At the r2SCAN+rVV10 level, Rb₃PaNp₂S₆ [C2/m, monoclinic] shows an absolute value of the spin moment μS at the Pa site (SOC included) of 1.00 Bohr magnetons and an absolute value of the spin moment μS at the Np site (SOC included) of 3.56 Bohr magnetons.
At the r2SCAN+U level, Na₅PuO₅ [C2/m, monoclinic] shows an absolute value of the spin moment μS at the Pu site (SOC included) of 2.59 Bohr magnetons.
At the r2SCAN+rVV10 level, CaPaBr6 [C2/m] shows an absolute value of the spin moment μS at the Pa site (SOC included) of 0.89 Bohr magnetons and a net spin moment μS from a spin-orbit calculation of 0.93 μB per formula unit.
According to r2SCAN meta-GGA, PaMo₆S₈ [R3̄, rhombohedral] has an absolute value of the spin moment μS at the Pa site (SOC included) of 0.83 Bohr magnetons and a net spin moment μS from a spin-orbit calculation of 0.92 μB per formula unit.
At the r2SCAN meta-GGA level, TaNi₂Pt₈ [C2/m, monoclinic] shows an absolute value of the spin moment μS at the Ni site (SOC included) of 0.90 Bohr magnetons, an absolute value of the spin moment μS at the Pt site (SOC included) of 0.12 Bohr magnetons and a net spin moment μS from a spin-orbit calculation of 2.50 μB per formula unit.
According to r2SCAN meta-GGA, Ni₈Pt [I4/mmm, tetragonal] has an absolute value of the spin moment μS at the Ni site (SOC included) of 0.85 Bohr magnetons, an absolute value of the spin moment μS at the Pt site (SOC included) of 0.34 Bohr magnetons and a net spin moment μS from a spin-orbit calculation of 6.52 μB per formula unit.
At the r2SCAN meta-GGA level, Ni₂Pt₆Ga [C2/m, monoclinic] shows an absolute value of the spin moment μS at the Ni site (SOC included) of 0.97 Bohr magnetons, an absolute value of the spin moment μS at the Pt site (SOC included) of 0.14 Bohr magnetons and a net spin moment μS from a spin-orbit calculation of 2.60 μB per formula unit.
According to r2SCAN+U, Mn₃SnO₈ [P2, monoclinic] has an absolute value of the spin moment μS at the Mn site (SOC included) of 2.57 Bohr magnetons.
According to r2SCAN meta-GGA, CeIr2Sn2 [P4/nmm] has an absolute value of the spin moment μS at the Ce site (SOC included) of 0.96 Bohr magnetons.
At the r2SCAN meta-GGA level, MgNiPt₂ [P4/mmm, tetragonal] shows an absolute value of the spin moment μS at the Ni site (SOC included) of 0.84 Bohr magnetons.
At the r2SCAN+U level, Ac₂FeInO₆ [C2/m, monoclinic] shows an absolute value of the spin moment μS at the Fe site (SOC included) of 4.00 Bohr magnetons.
According to r2SCAN meta-GGA, Hf2CrNi [P4/mmm] has an absolute value of the spin moment μS at the Hf site (SOC included) of 0.19 Bohr magnetons, an absolute value of the spin moment μS at the Cr site (SOC included) of 2.04 Bohr magnetons and a net spin moment μS from a spin-orbit calculation of 1.48 μB per formula unit.
At the r2SCAN meta-GGA level, Rb₂RhU₃O₁₂ [R3̄m, rhombohedral] shows an absolute value of the spin moment μS at the Rh site (SOC included) of 0.49 Bohr magnetons.
According to r2SCAN+U+rVV10, KVSbI6 [P312] has an absolute value of the spin moment μS at the V site (SOC included) of 2.68 Bohr magnetons.
According to r2SCAN+U, Li₂UO₃ [Cmmm, orthorhombic] has an absolute value of the spin moment μS at the U site (SOC included) of 1.57 Bohr magnetons.
At the r2SCAN meta-GGA level, RbTl₂ReF₈ [P2/m, monoclinic] shows an absolute value of the spin moment μS at the Re site (SOC included) of 0.87 Bohr magnetons.
According to r2SCAN meta-GGA, EuYPb6 [P4/mmm] has an absolute value of the spin moment μS at the Eu site (SOC included) of 6.86 Bohr magnetons.
At the r2SCAN+rVV10 level, KCuMnTe₃ [P2₁/m, monoclinic] shows an absolute value of the spin moment μS at the Mn site (SOC included) of 3.81 Bohr magnetons and a net spin moment μS from a spin-orbit calculation of 3.30 μB per formula unit.
At the r2SCAN+rVV10 level, KHg₂SnBr₈ [P1̄, triclinic] shows an absolute value of the spin moment μS at the Sn site (SOC included) of 0.21 Bohr magnetons.
According to r2SCAN meta-GGA, ZrMnSb [Pnma] has an absolute value of the spin moment μS at the Mn site (SOC included) of 3.58 Bohr magnetons.
At the r2SCAN meta-GGA level, MoPt [P4/mmm] shows an absolute value of the spin moment μS at the Mo site (SOC included) of 0.53 Bohr magnetons.
According to r2SCAN meta-GGA, CsCrTe₂O₈ [P3̄, trigonal] has an absolute value of the spin moment μS at the Cr site (SOC included) of 2.37 Bohr magnetons.
According to r2SCAN meta-GGA, Ba₂CuPtO₆ [P3̄m1, trigonal] has an absolute value of the spin moment μS at the Cu site (SOC included) of 0.74 Bohr magnetons.
According to r2SCAN+rVV10, CsK2IrO2 [Pnnm] has an absolute value of the spin moment μS at the Ir site (SOC included) of 0.82 Bohr magnetons and an absolute value of the spin moment μS at the O site (SOC included) of 0.27 Bohr magnetons.
According to r2SCAN meta-GGA, TlAg2SrF8 [P2/m] has an absolute value of the spin moment μS at the Ag site (SOC included) of 0.31 Bohr magnetons and a net spin moment μS from a spin-orbit calculation of 0.97 μB per formula unit.
According to r2SCAN meta-GGA, FeRh₉Ir₂ [P4/mmm, tetragonal] has an absolute value of the spin moment μS at the Fe site (SOC included) of 3.36 Bohr magnetons.
At the r2SCAN+U level, LiGdUF₈ [I4̄, tetragonal] shows an absolute value of the spin moment μS at the Gd site (SOC included) of 6.82 Bohr magnetons, an absolute value of the spin moment μS at the U site (SOC included) of 1.59 Bohr magnetons and a net spin moment μS from a spin-orbit calculation of 5.08 μB per formula unit.
At the r2SCAN+rVV10 level, Na₃BiPu₂Te₆ [C2/m, monoclinic] shows an absolute value of the spin moment μS at the Pu site (SOC included) of 4.78 Bohr magnetons.
According to r2SCAN meta-GGA, K₃Na₂HgF₉ [P3̄m1, trigonal] has an absolute value of the spin moment μS at the Hg site (SOC included) of 0.54 Bohr magnetons and a net spin moment μS from a spin-orbit calculation of 1.96 μB per formula unit.
According to r2SCAN+U, TlPbCeCl₆ [P3̄1c, trigonal] has an absolute value of the spin moment μS at the Ce site (SOC included) of 0.98 Bohr magnetons and a net spin moment μS from a spin-orbit calculation of 0.99 μB per formula unit.
At the r2SCAN+rVV10 level, BaLaBi [I4/mmm, tetragonal] shows an absolute value of the spin moment μS at the La site (SOC included) of 0.42 Bohr magnetons and a net spin moment μS from a spin-orbit calculation of 0.82 μB per formula unit.
At the r2SCAN+U level, Li₂NpO₄ [Pnma, orthorhombic] shows an absolute value of the spin moment μS at the Np site (SOC included) of 0.87 Bohr magnetons.